CaIrZnGe (No. 160) / DFT-r2SCAN / shortest Ir–Ge distance 2.47 Å / shortest Ir–Zn distance 2.61 Å / shortest Ca–Ir distance 2.97 Å
AlSBr (No. 29) / r2SCAN+rVV10 / shortest Al–Br distance 2.24 Å / shortest Al–S distance 2.29 Å
Mn2Ga5 (P4/mbm) / DFT-r2SCAN / shortest Mn–Ga distance 2.60 Å
NpPtSb (No. 216) / DFT-r2SCAN / shortest Np–Pt distance 2.90 Å / shortest Pt–Sb distance 2.90 Å
Ba2Pd4ZnGa3 (P-4m2) / DFT-r2SCAN / shortest Pd–Ga distance 2.56 Å / shortest Pd–Zn distance 2.61 Å / shortest Ba–Pd distance 3.42 Å
Ti₃TaNi₁₂ (No. 123) / DFT-r2SCAN / shortest Ti–Ni distance 2.51 Å / distance between nearest nickel atoms 2.53 Å / shortest Ta–Ni distance 2.54 Å
MoCr₂Si (No. 131) / DFT-r2SCAN / distance between nearest chromium atoms 2.27 Å / distance between nearest molybdenum atoms 2.41 Å / shortest Cr–Si distance 2.59 Å
TlBi(CO₃)₂ (No. 15) / DFT-r2SCAN / shortest C–O distance 1.25 Å / shortest Bi–O distance 2.39 Å / shortest Tl–O distance 2.84 Å